Formula & Symmetry & Theory & Remark & ΔE relative to the R-3m configuration [meV/atom] \\
\hline
CoFe & Imma & MACE-MPA-0 (machine-learned potential) & - & -1.558 \\
AuAg & Imma & EAM (force field) & - & 6.833 \\
VNbC2 & Fd-3m & PBEsol & doubtful: it includes the strain energy of another functional's geometry & 0.927 \\
ScGaN2 & Fd-3m & WC & doubtful: it includes the strain energy of another functional's geometry & 6.263 \\
Zr₂CN & Imma & LDA & doubtful: it includes the strain energy of another functional's geometry & -1.951 \\
Hf₂CN & Fd-3m & LDA & doubtful: it includes the strain energy of another functional's geometry & 0.178 \\
L10 CoNi & - & MACE-MPA-0 (machine-learned potential) & - & -5.734 \\
HfZrC₂ & Imma & PBE & doubtful: it includes the strain energy of another functional's geometry & 0.471 \\